DFT results

Compound & Space group & Case & Theory & Remark & Result \\
\hline
InAl2As2Sb & Pm, No. 6 & Ga(In) (next to 3 As and 1 Sb), 1 in 4 & r2SCAN & - & substitution energy E_sub -0.11 eV \\
LiZnCl3 & C2/m, No. 12 & isolated sheet, 2 layers & r²SCAN+D4 & - & EA 2.95 eV \\
GaAl4As2Sb3 & Cm, No. 8 & - & LDA & doubtful: it includes the strain energy of another functional's geometry & ΔE_f -0.23 eV/atom \\
CrRu2Zn & P4/mmm, No. 123 & - & HISS & - & DOS near E_F (about ±0.2 eV) 0.310 states/eV per atom; average v_F 7.045 10⁵ m/s \\